DFT results

rhombohedral TaBiCa₂O₆ in #148 by r2SCAN -> formation energy from the elements -2.75 eV per atom
cubic GaAgSrCa in #216 by r2SCAN -> electronic density of states near the Fermi level (within about 0.2 eV) 0.710 states/eV per atom, avg. Fermi velocity vF 5.464 10⁵ m/s, isotropically averaged Drude plasma energy 4.791 eV, ρ × λ (directional average) 13.28 10⁻¹⁶ Ω m²